a-InGaZnO4 at a low density of 4.75 g/cm³, O atom (bonded to 1 Ga and 2 Zn; 2.78 Å from the defect) at an O vacancy (charge 0; the missing O was bonded to 1 In and 3 Zn; nearest metals Zn at 1.6 Å, In at 1.6 Å, Zn at 2.3 Å, Zn at 3.0 Å and Zn at 3.1 Å); LAK on r2SCAN geometries (remark: such values missed their lab check; a learned potential made the glass; includes a lasting rearrangement of the glass); ¹⁷O quadrupole coupling C_Q (eQV_zz/h) 5.20 MHz